- alpha-Ta2C in P-3m1, (11-20) surface, 6.2 Å film: PBE density of states within about 0.2 eV of the Fermi level 0.942 states/eV per atom
- La6In2CO in P4/mmm, Ba substituting for La (next to 2 C), 16.7% Ba: RPBE density of states within about 0.4 eV of the Fermi level 0.673 states/eV per atom